Q: What does HSE06 give for a substitutional gallium atom paired with a substitutional aluminum atom (Ga_Si–Al_Si) in diamond cubic Si (Fd-3m) (lowest-energy configuration for each charge state) (remark: the pair may not be bound; a charge isn't stable at this strain)?
A: The charge transition level ε(-1/-2) relative to the VBM at +2% biaxial strain in the (001) plane, most favorable defect orientation is 0.816 eV.